First-principles data

Al<sub>5</sub>CoNi<sub>4</sub> (P3m1), biaxially strained by -1.2% in the (0001) plane | r²SCAN | calculated band gap 0.0 eV
bcc sulfur(VI) fluoride, 8 GPa | GW (G0W0@HSE06) | calculated band gap 13.5 eV
Pt<sub>2</sub>S<sub>10</sub>Sn<sub>2</sub>Ta (C2/m) | DFT-LDA | calculated band gap 0.0 eV
CdMgNSc (R3m) | HSE | calculated band gap 0.0 eV